Calculated properties

crystal & space group & system & method & remark & result \\
\hline
BaIn$_2$Ga & Amm2, orthorhombic & (0 1 0) facet, 10.1 Å film & HSEsol & doubtful: it includes the strain energy of another functional's geometry & surface energy γ 0.56 J/m^2 \\
ordered Cd$_{0.5}$Hg$_{0.5}$Se$_{0.25}$Te$_{0.25}$S$_{0.5}$ & Cm, monoclinic & - & LDA & - & computed bandgap 0.00 eV \\